Computed values

formula  symmetry  functional  remark  result
Al2 Co1 Ru1  No. 166  MACE-MPA-0 (machine-learned potential)  -  shear modulus (Hill average) 115.3 GPa; Young's modulus (Hill average) 289.0 GPa; elastic constant C11 359.1 GPa; elastic constant C12 120.2 GPa; elastic constant C13 108.0 GPa; elastic constant C33 362.9 GPa
Sn3Ge2SiN8  Pm  GGA-PBEsol  -  shear modulus (Hill average) 48.54 GPa; Young's modulus (Hill average) 130.7 GPa; Poisson's ratio (Hill average) 0.346; Vickers hardness (empirical estimate) 7.330 GPa
La3Y3TaNbO14  P1  SevenNet-0 (machine-learned potential)  -  shear modulus (Hill average) 64.81 GPa; Young's modulus (Hill average) 161.5 GPa; highest zone-centre vibration of the computed cell 810.1 cm⁻¹; energy of mixing from La3Y3Ta2O14 and La3Y3Nb2O14 in the Pm structure -0.078 meV/atom; Poisson's ratio (Hill average) 0.246; longitudinal speed of sound in a polycrystal 5.578 km/s
MgCd3O4  Pm-3m  GGA-PBEsol  doubtful  shear modulus (Hill average) 59.79 GPa; Young's modulus (Hill average) 157.2 GPa; Poisson's ratio (Hill average) 0.315; longitudinal speed of sound in a polycrystal 5.570 km/s; transverse speed of sound in a polycrystal 2.897 km/s; elastic Debye temperature 417.0 K
Co1 Mg2 O5 Zn2  No. 44  MACE-MPA-0 (machine-learned potential)  -  shear modulus (Hill average) 73.07 GPa; Young's modulus (Hill average) 189.6 GPa; highest zone-centre vibration of the computed cell 493.9 cm⁻¹; energy of mixing from CoZn4O5 and CoMg4O5 in the Immm structure -6.195 meV/atom
CsKSnCl6  F-43m  GGA-PBEsol  -  shear modulus (Hill average) 6.54 GPa; Young's modulus (Hill average) 16.69 GPa; highest zone-centre vibration of the computed cell 296.7 cm⁻¹; Poisson's ratio (Hill average) 0.276; longitudinal speed of sound in a polycrystal 2.575 km/s; transverse speed of sound in a polycrystal 1.432 km/s
S3 Sb4 Se3  No. 6  PET-MAD-S 1.6+D3(BJ) (machine-learned potential)  -  shear modulus (Hill average) 14.07 GPa; Young's modulus (Hill average) 35.17 GPa; Poisson's ratio (Hill average) 0.250
Ca1 I8 Pb3  No. 164  PBEsol+D3(BJ)  -  shear modulus (Hill average) 10.54 GPa; Young's modulus (Hill average) 27.66 GPa; elastic constant C11 37.91 GPa; elastic constant C12 13.43 GPa; elastic constant C13 20.23 GPa; elastic constant C33 37.82 GPa